First-principles data

Crystal & Symmetry & Case & Method & Remark & Result \\
\hline
Ni & Fm-3m & free-standing 0.49 nm thick (110) film, 4 atomic layers, 300 K, current along [1-10] & r²SCAN on rescaled PBEsol geometries & not checked against measurements & ballistic conductance per unit width at E − E_F = -0.2 eV 9.23 G₀/nm; ballistic conductance per unit width at E − E_F = -0.1 eV 9.49 G₀/nm; ballistic conductance per unit width at E − E_F = +0.1 eV 9.40 G₀/nm; ballistic conductance per unit width at E − E_F = +0.2 eV 9.24 G₀/nm \\
tantalum nitride TaN & Fm-3m, #225 & free-standing (100) slab, 1.32 nm thick,, at 300 K, for charge transport in the [011] direction in a slab of 6 atomic planes & r²SCAN & not checked against measurements & ballistic conductance divided by width (G_b/W) 20.9 G₀/nm; ballistic conductance per unit cross-sectional area 1.23 ×10¹⁵ S/m²; specific ballistic conductance (G/A) divided by its bulk value 0.745; bulk-normalized conductivity (CRTA, same τ as bulk) 0.603 \\
niobium silicide NbSi2 & P6_222, #180 & free-standing (10-10) slab, 0.37 nm thick,, atomic layers: 5, termination: Si on both faces, as-cut spacing to next Si layer: 0.66 Å, temperature: 300 K, transport direction: [0001] & RPBE on rescaled r²SCAN geometries & not checked against measurements & ballistic conductance divided by width (G_b/W) 1.84 G₀/nm; ballistic conductance per unit cross-sectional area 0.382 ×10¹⁵ S/m²; specific ballistic conductance (G/A) divided by its bulk value 1.12; bulk-normalized conductivity (CRTA, same τ as bulk) 1.15 \\
Re & P6_3/mmc, #194 & free-standing (10-11) slab, 1.9 nm thick,, 18 atomic planes, top and bottom Re-terminated and truncated 0.35 Å above the next plane, [11-2-3] transport at 300 K & PBEsol + non-self-consistent spin-orbit coupling on rescaled r²SCAN geometries & not checked against measurements & ballistic conductance per unit width at E − E_F = -0.2 eV 15.0 G₀/nm; ballistic conductance per unit width at E − E_F = -0.1 eV 13.7 G₀/nm; ballistic conductance per unit width at E − E_F = +0.1 eV 11.0 G₀/nm; ballistic conductance per unit width at E − E_F = +0.2 eV 12.4 G₀/nm \\